Computed values

Q: What does HSE give for AuGdGe (P6$_3$mc)?
A: The theoretical band gap is 0.00 eV.

Q: What does r2SCAN+rVV10 give for HgFr$_2$I$_4$ (P2$_1$/m)?
A: The theoretical band gap is 2.20 eV.

Task: estimate the HSE result for V(C$_4$O$_4$)F·2H$_2$O (P2$_1$/c).
Answer: theoretical band gap 2.97 eV

Task: estimate the r2SCAN+rVV10 result for Ac$_2$BaI$_8$ (C2/m).
Answer: theoretical band gap 3.00 eV

Task: estimate the r²SCAN result for Ga$_9$Mg$_2$La$_3$ (Immm).
Answer: theoretical band gap 0.00 eV

Task: estimate the r²SCAN result for Rh$_6$BaSiSb$_3$ (P$\bar{6}$m2).
Answer: theoretical band gap 0.00 eV

Task: estimate the r²SCAN result for AlZr$_6$Te$_2$ (P$\bar{6}$2m).
Answer: theoretical band gap 0.00 eV

Q: What does HSE give for NbNaRbCl$_6$ (P$\bar{3}$1c)?
A: The theoretical band gap is 1.60 eV.

Q: What does HSE give for LaCuBr4 (C2/c)?
A: The theoretical band gap is 3.95 eV.

Q: What does HSE give for Cr$_2$O$_2$BrF (Pmm2)?
A: The theoretical band gap is 3.25 eV.

Task: estimate the HSE result for BaLi$_2$PH (Cmcm).
Answer: theoretical band gap 1.93 eV

Task: estimate the HSE result for Sr2PmPaS6 (P21/c) (remark: 4f levels left out).
Answer: theoretical band gap 3.19 eV

Q: What does HSE give for NpK$_4$S$_5$ (I4/m)?
A: The theoretical band gap is 1.51 eV.

Q: What does r²SCAN give for Ga$_2$MgLa$_6$ (Immm)?
A: The theoretical band gap is 0.00 eV.

Task: estimate the r2SCAN+rVV10 result for Na2Mn2PaTe6 (C2/m).
Answer: theoretical band gap 0.00 eV

Task: estimate the HSE result for PaRaO$_2$N (P4/mmm).
Answer: theoretical band gap 3.33 eV